Computed values

When spinel Rh₂MgO₄ (No. 227) is calculated with HSE06@PBE (remark: doubtful: the step to a band edge, which was taken from another method's bands, may not hold here), the computed min. direct gap is 2.986 eV.